First-principles data

Compound & Space group & System & Theory & Result \\
\hline
CsPt$_3$In$_4$Ga & P6/mmm & - & r²SCAN+rVV10 & volume 27.4 Å³ per atom \\
Cs3SbO3 & P213 & - & r²SCAN+rVV10 & density 5.05 g/cm³; energy above competing phases -109 meV/atom; cohesive energy 3.66 eV/atom \\
WMo$_2$Ni$_3$Pd$_3$ & Ama2 & - & r²SCAN & bulk modulus 251 GPa \\
CaLaAlSiN$_4$ & P2$_1$ & - & HSE & calculated least direct gap 3.30 eV; calculated band gap with spin-orbit coupling 3.16 eV; density 4.55 g/cm³; energy above competing phases 20 meV/atom \\
Cs2LiPO4 & Pnma & - & HSE & calculated band gap 6.04 eV \\
Cs3Li2GeAsP2 & C2/m & - & rev-vdW-DF2 & magnetic moment 0.00 μB per atom \\
lanthanum oxide nitrate(10-10) surface & P-62m & - & HSE06, with the vacuum from r²SCAN & ionisation energy by HSE06 at the most stable face 7.60 eV \\
HfFeAs & Pnma & - & r²SCAN & volume 15.5 Å³ per atom \\
Ni2CuGe3 & P63/mcm & - & HSE & magnetic moment 0.07 μB per atom \\
KThPt4 & R32 & - & r²SCAN & shear modulus 24 GPa; Young's modulus 64 GPa \\
Ce3N4 & I-43d & - & r²SCAN & magnetic moment 0.00 μB per atom \\
ScSiS$_3$ & R-3 & - & HSE & calculated band gap 2.06 eV \\
In$_4$GaAs$_5$(11-20) surface & R3m & - & r²SCAN+rVV10 & ionization energy 5.13 eV \\
PbZr$_{23}$Sn$_8$O$_{64}$ & P-42m & - & HSE & calculated band gap with spin-orbit coupling 3.89 eV \\
ThMnSi & Pnma & - & r²SCAN & density 8.48 g/cm³; energy above competing phases -6 meV/atom; cohesive energy 5.17 eV/atom; states at Fermi level 0.46 per eV per atom \\
Hg$_3$IrBr$_9$ & P-3 & neutral Hg vacancy defect & r²SCAN+rVV10 & change of the net moment by a vacancy 2 μB \\